Computed values

According to DFT (PBEsol), GaB3N3P in P3m1 has a mean atomic volume of 8.6 A^3/atom.
At the PBEsol+DMFT level, the (110) surface of Rh3CoGa4 in P4/mmm (6.3 Å film) shows a highest long-lived on-site d-electron moment in the paramagnetic (PM) phase of 0.493 μB, a largest unscreened (instantaneous) d-shell local moment of 1.498 μB and a m*/m_band of 1.457.
At the N12 level, TiBrClI in P21/m (remark: doubtful: the cell's symmetry or starting geometry may have kept it from a lower structure) shows a magnetic moment per atom of 0.04 μB/atom.
At the DFT (r2SCAN) level, lead incorporated on the silicon sublattice (Pb_{Si}) in ScBaSi in P4/nmm (substituted fraction x = 1/8) shows an a of 4.878 Å, a lattice parameter c of 7.540 Å, a ⟨d_NN⟩ (dopant site, 4-fold coordination) of 2.985 Å and a change in average atomic volume of 2.419 %.
At the WC level, V4SiSb2 in I4/mcm shows a calculated VBM–CBM gap of 0.00 eV.
According to GFN1-xTB (tight binding), ZrS2 in Fd-3m has a speed of sound (longitudinal, polycrystalline) of 3.565 km/s, a polycrystalline transverse sound velocity of 1.984 km/s and a Debye temperature from elastic constants of 226.0 K.
According to HISS, the (10-11) surface of FeNi6 in R-3 (8.2 Å film) has a calculated VBM–CBM gap of 0.00 eV.
According to vdW-DF2, a neutral platinum-on-zinc antisite (Pt_{Zn}) in ZnPt6W in P4/mmm (32-atom simulation cell, with respect to the elemental phases) has a formation energy of 1.25 eV.
According to DFT (r2SCAN), Lu substituting for Y (next to 6 S) in Y6Se2S3 in C2/m (1 in 18) has an a of 6.785 Å, a lattice parameter b of 3.919 Å, a lattice parameter c of 19.57 Å, a ⟨d_NN⟩ (dopant site, 6-fold coordination) of 2.709 Å and a change in average atomic volume of -0.522 %.
According to DFT (r2SCAN), lanthanum incorporated on the barium sublattice (La_{Ba}) in InOsBa2O6 in Fm-3m (substituted fraction x = 1/8) (remark: not the ground state; doubtful: two programs disagree under PBEsol) has a substitution energy E_sub of -0.76 eV.
According to DFT (PBEsol), Co2FeScC in P4/mmm has a density of states N(E) averaged over approximately E_F ± 0.4 eV of 0.682 states/eV per atom, a spin polarization ratio near the Fermi energy of -25.24 % and a largest local magnetic moment (spin contribution) of 0.508 μB.
According to PBEsol+DMFT, the Mn2YPN(100) surface in Cmcm (film thickness 7.1 Å) has a highest long-lived on-site d-electron moment in the paramagnetic (PM) phase of 3.661 μB and a largest unscreened (instantaneous) d-shell local moment of 3.805 μB.
At the hybrid DFT (HSE06) level, a neutral missing sulfur atom (V_{S}) (site 8 of 9) in a sheet of Mo3W2S9Se (30-atom supercell) (remark: doubtful) shows a valence band maximum below the vacuum level of 5.92 eV.
At the DFT (PBEsol) level, a neutral lead-on-selenium antisite (Pb_{Se}) in Pb2SeTe in P4/nmm (32-atom supercell) (remark: doubtful) shows a net spin magnetic moment per cell of 0.359 μB and a largest local magnetic moment (spin contribution) of 0.072 μB.
According to DFT (PBEsol), the V2TiSi6(001) surface in C222 (film thickness 6.4 Å) has a density of states N(E) averaged over approximately E_F ± 0.2 eV of 0.717 states/eV per atom, a spin polarization ratio near the Fermi energy of -6.84 % and a largest local magnetic moment (spin contribution) of 0.858 μB.
At the PET-OMat-S (machine-learned potential) level, neutral interstitial sulfur (S_{i}) in ZnHgCd2S4 in I-4 (32-atom simulation cell, with respect to the elemental phases) shows a formation energy of 1.54 eV.
At the DFT (r2SCAN) level, a neutral missing copper atom (V_{Cu}) (5-fold site) in Cu4Y4K2Se9 in C2/m (38-atom simulation cell, with respect to the elemental phases) shows a formation energy of 0.38 eV.
According to HSE06+D3(BJ), a neutral Hf vacancy (site 4 of 4) in Hf4PtSe6Te4 in P3m1 (45-atom cell) has a density of states N(E) averaged over approximately E_F ± 0.4 eV of 0.094 states/eV per atom.
At the rVV10 level, selenium incorporated on the sulfur sublattice (Se_{S}) in Y2TeS in P63/mmc (substituted fraction x = 1/8) (remark: doubtful: it includes the strain energy of another functional's geometry) shows a substitution energy E_sub of 0.82 eV.
According to BEEF-vdW, Y4TeS3 in Cmmm has a density of states N(E) averaged over approximately E_F ± 0.4 eV of 0.400 states/eV per atom.
At the TPSS level, a neutral oxygen interstitial (O_{i}) in SnPb4S4Se in C2/m (30-atom simulation cell, with respect to the elemental phases) (remark: doubtful: it includes the strain energy of another functional's geometry) shows a formation energy of -0.27 eV.
According to DFT (PBEsol), the Zn2CdSe3(10-10) surface in P31m (film thickness 12.2 Å) has a valence band maximum below the vacuum level of 5.66 eV.
At the PET-MAD-S 1.6 (machine-learned potential) level, a neutral hydrogen interstitial (H_{i}) in MoW in P4/nmm (32-atom cell, W-rich growth conditions) shows a formation energy of 0.66 eV.
At the sX-LDA level, Ge substituting for C (site 3 of 8) in Ta3Si5C8 in P3m1 (12.5% Ge) shows a density of states N(E) averaged over approximately E_F ± 0.4 eV of 0.282 states/eV per atom.